First-principles data

At the r2SCAN level, the (100) face of HoSe2 (P4/nmm) (HoSe2-terminated, with HoSe2 beneath) shows a surface energy of 0.7 J m⁻².
At the r2SCAN level, the (01-1) surface of V9O17 (P-1) (ending in O (out of VO2) over V) shows an electron work function of 5.3 eV.